DFT results

We ran transition-state theory on r²SCAN+rVV10 on butanethiol adsorbed on α-cristobalite SiO2(101) with 4.9 Q³ silanols per nm² (lateral cell area: 1.63 nm²) (remark: not checked against measurements) and found that its kB T² d ln k_des/dT for molecular desorption at 250 °C is 0.59 eV, its base-10 logarithm of the Arrhenius A factor for non-dissociative desorption in s⁻¹ at 250 °C is 17.5, its log10 of the first-order rate constant for molecular desorption in s⁻¹ at 150 °C is 10.4, its log10 of the first-order rate constant for molecular desorption in s⁻¹ at 250 °C is 11.8 and its log10 of the first-order rate constant for molecular desorption in s⁻¹ at 350 °C is 12.7.

We ran transition-state theory on rev-vdW-DF2//r²SCAN+rVV10 on MoF6 adsorbed on a full inhibitor layer of bis(dimethylamino)dimethylsilane (bound by SiMe2(NMe2)2 → SiC4H12N* + C2H6N*; 1.3 per nm²), less one molecule per cell, on bare W(110) (1.48 nm² cell) (remark: not checked against measurements; with estimated vibrations) and found that its kB T² d ln k_des/dT for molecular desorption at 400 °C is 2.97 eV, its log10 of the first-order rate constant for molecular desorption in s⁻¹ at 250 °C is -12.1, its log10 of the first-order rate constant for molecular desorption in s⁻¹ at 400 °C is -5.7 and its log10 of the first-order rate constant for molecular desorption in s⁻¹ at 550 °C is -1.6.

When bis(tert-butylimido)bis(dimethylamido)molybdenum adsorbed on clean ruthenium (0001) surface (lateral cell area: 1.57 nm²) is calculated with transition-state theory on r²SCAN+rVV10, the kB T² d ln k_des/dT for molecular desorption at 250 °C is 4.21 eV, the base-10 logarithm of the Arrhenius A factor for non-dissociative desorption in s⁻¹ at 250 °C is 23.9, the log10 of the first-order rate constant for molecular desorption in s⁻¹ at 150 °C is -26.3, the log10 of the first-order rate constant for molecular desorption in s⁻¹ at 250 °C is -16.7, the log10 of the first-order rate constant for molecular desorption in s⁻¹ at 350 °C is -10.2 and the log10 of the first-order rate constant for molecular desorption in s⁻¹ at 450 °C is -5.5.

We ran transition-state theory on optB88-vdW//r²SCAN+rVV10 on HfCl4 adsorbed on a full inhibitor layer of hexafluoroacetylacetone (enol) (bound by Hhfac + NH2* → C5HO2F6* + NH3; 1.7 per nm²), less one molecule per cell, on amorphous Si3N4 with 4.3 NH2 and 4.3 NH per nm² (1.16 nm² cell) (remark: not checked against measurements; one patch of a glass that a learned potential made; the slab has a lower form; with estimated vibrations) and found that its kB T² d ln k_des/dT for molecular desorption at 250 °C is 1.77 eV, its log10 of the first-order rate constant for molecular desorption in s⁻¹ at 150 °C is -3.6, its log10 of the first-order rate constant for molecular desorption in s⁻¹ at 250 °C is 0.4 and its log10 of the first-order rate constant for molecular desorption in s⁻¹ at 350 °C is 3.2.

We ran transition-state theory on rev-vdW-DF2//r²SCAN+rVV10 on TiCl4 adsorbed on amorphous HfO2 surface with an OH density of 6.7 nm⁻² (lateral cell area: 1.19 nm²) (remark: not checked against measurements; includes a surface proton's move; one patch of a glass that a learned potential made; the adsorbed molecule has a nearly broken bond) and found that its kB T² d ln k_des/dT for molecular desorption at 250 °C is 1.63 eV, its log10 of the first-order rate constant for molecular desorption in s⁻¹ at 150 °C is -1.1, its log10 of the first-order rate constant for molecular desorption in s⁻¹ at 250 °C is 2.6, its log10 of the first-order rate constant for molecular desorption in s⁻¹ at 350 °C is 5.1 and its log10 of the first-order rate constant for molecular desorption in s⁻¹ at 450 °C is 6.9.

When MoCl5 adsorbed on a full inhibitor layer of phenol (bound by phenol + OH* → C6H5O* + H2O; 3.6 per nm²), less one molecule per cell, on amorphous Al2O3 with 7.2 OH per nm² (1.11 nm² cell) is calculated with transition-state theory on rev-vdW-DF2//r²SCAN+rVV10 (remark: not checked against measurements; one patch of a glass that a learned potential made; the slab has a lower form; with estimated vibrations), the kB T² d ln k_des/dT for molecular desorption at 400 °C is 1.10 eV, the log10 of the first-order rate constant for molecular desorption in s⁻¹ at 250 °C is 6.9, the log10 of the first-order rate constant for molecular desorption in s⁻¹ at 400 °C is 9.3 and the log10 of the first-order rate constant for molecular desorption in s⁻¹ at 550 °C is 10.8.

We ran transition-state theory on optB88-vdW//r²SCAN+rVV10 on butyltrihydroxysilane adsorbed on clean TiN(100) (lateral cell area: 1.16 nm²) (remark: not checked against measurements) and found that its kB T² d ln k_des/dT for molecular desorption at 250 °C is 1.81 eV, its log10 of the first-order rate constant for molecular desorption in s⁻¹ at 150 °C is -0.1, its log10 of the first-order rate constant for molecular desorption in s⁻¹ at 250 °C is 4.1, its log10 of the first-order rate constant for molecular desorption in s⁻¹ at 350 °C is 6.9 and its log10 of the first-order rate constant for molecular desorption in s⁻¹ at 450 °C is 8.8.